{"formula": "rhombohedral SrNiZn2", "sg": "R-3m", "xc": "r2SCAN meta-GGA", "unscreened Drude plasma energy [eV]": 5.25, "minimum unscreened ħω_p over polarizations [eV]": 2.51, "lowest bulk plasmon energy [eV]": 10.96, "Q_LSP (−ε′/ε″) at 633 nm": 0.37, "αs (opaque sample) [%]": 36, "VLT (10 nm film) [%]": 36}
{"formula": "monoclinic La3CoGa", "sg": "C2/m", "xc": "r2SCAN meta-GGA", "unscreened Drude plasma energy [eV]": 2.27, "minimum unscreened ħω_p over polarizations [eV]": 1.97, "lowest bulk plasmon energy [eV]": 11.98, "Q_LSP (−ε′/ε″) at 633 nm": 0.04, "αs (opaque sample) [%]": 40, "VLT (10 nm film) [%]": 20}
{"formula": "hexagonal Ti2SiN", "sg": "P6_3/mmc", "xc": "r2SCAN meta-GGA", "unscreened Drude plasma energy [eV]": 4.94, "minimum unscreened ħω_p over polarizations [eV]": 2.64, "lowest bulk plasmon energy [eV]": 16.32, "αs (opaque sample) [%]": 42, "VLT (10 nm film) [%]": 22, "width of the photon-energy range with hyperbolic dispersion [eV]": 0.00}
{"formula": "tetragonal VSiAs", "sg": "P4/nmm", "xc": "r2SCAN meta-GGA", "unscreened Drude plasma energy [eV]": 1.96, "minimum unscreened ħω_p over polarizations [eV]": 1.82, "lowest bulk plasmon energy [eV]": 20.72, "αs (opaque sample) [%]": 49, "VLT (10 nm film) [%]": 16, "width of the photon-energy range with hyperbolic dispersion [eV]": 0.00}
{"formula": "tetragonal Sr2CoN", "sg": "P4/mmm", "xc": "r2SCAN+rVV10", "unscreened Drude plasma energy [eV]": 1.71, "αs (opaque sample) [%]": 57, "VLT (10 nm film) [%]": 37, "average interband dielectric loss factor ε″ over the 800–2500 nm band": 17}
{"formula": "tetragonal ZnGa2", "sg": "I4/mmm", "xc": "r2SCAN meta-GGA", "unscreened Drude plasma energy [eV]": 12.05, "minimum unscreened ħω_p over polarizations [eV]": 11.63, "lowest bulk plasmon energy [eV]": 13.56, "Q_LSP (−ε′/ε″) at 633 nm": 3.0, "αs (opaque sample) [%]": 8, "VLT (10 nm film) [%]": 9}
{"formula": "monoclinic CaCuAu4", "sg": "C2/m", "xc": "r2SCAN meta-GGA", "unscreened Drude plasma energy [eV]": 4.43, "minimum unscreened ħω_p over polarizations [eV]": 3.83, "Q_LSP (−ε′/ε″) at 633 nm": 0.64, "αs (opaque sample) [%]": 35, "VLT (10 nm film) [%]": 35, "width of the photon-energy range with hyperbolic dispersion [eV]": 0.00}
{"formula": "monoclinic Sr5Al4", "sg": "C2/m", "xc": "r2SCAN meta-GGA", "unscreened Drude plasma energy [eV]": 2.08, "minimum unscreened ħω_p over polarizations [eV]": 1.68, "lowest bulk plasmon energy [eV]": 10.34, "Q_LSP (−ε′/ε″) at 633 nm": 0.32, "αs (opaque sample) [%]": 47, "VLT (10 nm film) [%]": 39}
{"formula": "tetragonal ordered LaPd2Ge0.5Si1.5", "sg": "P-4m2", "xc": "r2SCAN meta-GGA", "unscreened Drude plasma energy [eV]": 4.67, "minimum unscreened ħω_p over polarizations [eV]": 2.87, "lowest bulk plasmon energy [eV]": 14.96, "Q_LSP (−ε′/ε″) at 633 nm": 0.31, "αs (opaque sample) [%]": 41, "VLT (10 nm film) [%]": 36}
{"formula": "triclinic Ag3Au4Ga4", "sg": "P-1", "xc": "r2SCAN meta-GGA", "unscreened Drude plasma energy [eV]": 6.04, "minimum unscreened ħω_p over polarizations [eV]": 5.36, "lowest bulk plasmon energy [eV]": 11.43, "Q_LSP (−ε′/ε″) at 633 nm": 0.99, "αs (opaque sample) [%]": 23, "VLT (10 nm film) [%]": 21}
{"formula": "V4W3Mo4", "sg": "C2/m", "xc": "r2SCAN meta-GGA", "unscreened Drude plasma energy [eV]": 5.89, "minimum unscreened ħω_p over polarizations [eV]": 5.18, "lowest bulk plasmon energy [eV]": 10.86, "Q_LSP (−ε′/ε″) at 633 nm": 0.05, "αs (opaque sample) [%]": 35, "VLT (10 nm film) [%]": 16}
{"formula": "tetragonal BaPa4O10", "sg": "I4/mmm", "xc": "r2SCAN meta-GGA", "unscreened Drude plasma energy [eV]": 1.19, "minimum unscreened ħω_p over polarizations [eV]": 0.35, "lowest bulk plasmon energy [eV]": 14.95, "αs (opaque sample) [%]": 81, "VLT (10 nm film) [%]": 94, "width of the photon-energy range with hyperbolic dispersion [eV]": 0.00}